{"compound": "ClRbTe₂Th", "space_group": "P2₁/m", "method": "r²SCAN+rVV10", "effective mass of holes at 2° to the c-axis [m_e]": 0.73, "m*h,b [m_e]": 1.8, "mh* (2° from a*) [m_e]": 11}
{"compound": "S₅SnSr₄", "space_group": "I4", "method": "r²SCAN+rVV10", "hole effective mass in the ab plane [m_e]": 12, "effective mass of holes in the c direction [m_e]": 0.23}
{"compound": "CuFe₅O₂₄P₆", "space_group": "R3", "method": "r²SCAN+U", "hole effective mass in the ab plane [m_e]": 3.4, "effective mass of holes in the c direction [m_e]": 6.9}
{"compound": "Pu₂Se₆Tl₃Y", "space_group": "C2/m", "method": "r²SCAN+rVV10", "m*h,b [m_e]": 19, "mh* (5° from a*) [m_e]": 19}
{"compound": "Ca2O(OH)2", "space_group": "P-3m1", "method": "r²SCAN+rVV10", "hole effective mass in the ab plane [m_e]": 2.1, "effective mass of holes in the c direction [m_e]": 25}
{"compound": "AgBa₂LiO₄", "space_group": "P4/mmm", "method": "r2SCAN", "hole effective mass in the ab plane [m_e]": 2.1, "effective mass of holes in the c direction [m_e]": 1.6}
{"compound": "Sr3(BO3)P", "space_group": "P63/mmc", "method": "r2SCAN", "hole effective mass in the ab plane [m_e]": 12, "effective mass of holes in the c direction [m_e]": 0.41}
{"compound": "K₂Na₂SSe", "space_group": "P4mm", "method": "r²SCAN+rVV10", "hole effective mass in the ab plane [m_e]": 1.4}
{"compound": "BeCrNd₃S₇", "space_group": "P6₃", "method": "r2SCAN", "hole effective mass in the ab plane [m_e]": 1.4, "effective mass of holes in the c direction [m_e]": 0.67}
{"compound": "Gd2Hf2O7", "space_group": "C2/m", "method": "r2SCAN", "m*h (6° off [101̄]) [m_e]": 0.97, "m*h,b [m_e]": 4.5, "m*h (7° off [101]) [m_e]": 8.3}
{"compound": "AsCsLi", "space_group": "C2/m", "method": "r²SCAN+rVV10", "valence-band hole effective mass at an angle of 7° to a [m_e]": 0.42, "hole effective mass mh* at 7° from the (001) normal [m_e]": 1.8, "m*h,b [m_e]": 18}
{"compound": "CaIn₂S₄", "space_group": "Cmcm", "method": "r2SCAN", "m*h,a [m_e]": 1.3, "m*h,b [m_e]": 1.5, "effective mass of holes in the c direction [m_e]": 1.7}
{"compound": "C₆H₇ClINO₄", "space_group": "P1̄", "method": "r²SCAN+rVV10", "hole effective mass mh* at 19° from the b* axis [m_e]": 2.7, "valence-band hole effective mass at an angle of 19° to a [m_e]": 6.5}
{"compound": "AlCu₂InSSe₃", "space_group": "P1", "method": "r2SCAN", "hole effective mass mh* at 34° from the b* axis [m_e]": 0.56, "valence-band hole effective mass at an angle of 37° to a [m_e]": 1.3, "effective mass of holes at 13° to the c-axis [m_e]": 2.6}
{"compound": "CoF₅In", "space_group": "C2/c", "method": "r²SCAN+U", "mh* (6° from a*) [m_e]": 45}
{"compound": "BrClZn", "space_group": "Cmc2₁", "method": "r²SCAN+rVV10", "effective mass of holes in the c direction [m_e]": 0.99, "m*h,b [m_e]": 2.6, "m*h,a [m_e]": 3.2}
{"compound": "Br₁₀O₄Pb₉", "space_group": "P4/n", "method": "r²SCAN+rVV10", "hole effective mass in the ab plane [m_e]": 3.9, "effective mass of holes in the c direction [m_e]": 2.7}
{"compound": "RbH5", "space_group": "C2/m", "method": "r2SCAN", "m*h (6° off [101̄]) [m_e]": 0.49, "m*h,b [m_e]": 2.5, "m*h (24° off [101]) [m_e]": 5.8}
{"compound": "Sr3SnN", "space_group": "C2/m", "method": "r²SCAN+rVV10", "m*h,b [m_e]": 0.30, "effective mass of holes at 14° to the c-axis [m_e]": 0.56, "mh* (14° from a*) [m_e]": 1.0}
{"compound": "BaVS3", "space_group": "Cmc21", "method": "r2SCAN", "effective mass of holes in the c direction [m_e]": 3.0, "m*h,b [m_e]": 5.5, "m*h,a [m_e]": 15}
{"compound": "Br₃CuZn", "space_group": "C2/m", "method": "r²SCAN+rVV10", "m*h,b [m_e]": 0.96, "mh* (7° from a*) [m_e]": 24}
{"compound": "Be₂CuF₈Sr", "space_group": "C2/m", "method": "r2SCAN", "m*h,b [m_e]": 6.6}
{"compound": "F₇FrLa₂", "space_group": "Cmmm", "method": "r2SCAN", "m*h,a [m_e]": 0.99, "m*h,b [m_e]": 10}
{"compound": "MoNaO₈S₂", "space_group": "P3̄", "method": "r²SCAN+U", "hole effective mass in the ab plane [m_e]": 23}